Calculations on As on Si's site next to Se on Si's site in diamond cubic Si [Fd-3m] (charge 0, spin 1/2, about C3v symmetry, nucleus: As with 3 Si at 2.38 Å, part of the defect, 4.05 Å from the atom with the most spin) with r2SCAN on HSE06 geometries (remark: probably depends on the cell's size) yield a quadrupole coupling eQVzz/h of ⁷⁵As of -95.5 MHz and a net spin on the atom (in its Voronoi cell) of 0.006 electrons. Calculations on interstitial Ir in zinc-blende GaAs [F-43m] (charge +2, spin 1/2, about Cs symmetry, nucleus: As with 1 Ir at 2.42 Å and 3 Ga at 2.47 to 2.51 Å, 2.42 Å from the atom with the most spin, mean of 2 alike) with HSE06 yield a quadrupole coupling eQVzz/h of ⁷⁵As of 66.4 MHz, a field-gradient asymmetry η of 0.42, a net spin on the atom (in its Voronoi cell) of 0.045 electrons, a net p spin on the atom (in its PAW sphere) of 0.013 electrons and a net d spin on the atom (in its PAW sphere) of 0.003 electrons.